According to r2SCAN meta-GGA, the (100) surface of Na6WN4 (space group P42/nmc) has a surface energy of 0.8 J/m2.

According to HSE06 hybrid DFT, K7NaSn8O12 (space group R3) has a calculated E_g of 1.9 eV.

According to r2SCAN+rVV10, BiZn7O3F13 (space group P-1, #2) has a crystal density of 5.81 g/cm3, a ΔE vs. competing phases of 42 meV atom⁻¹ and an atomization energy per atom of 3.75 eV per atom.

At the RPBE level, W2P (0 1 1) (space group P21/m, #11) shows a ΔE_ads of undissociated N2 at the RPBE level of -0.91 eV.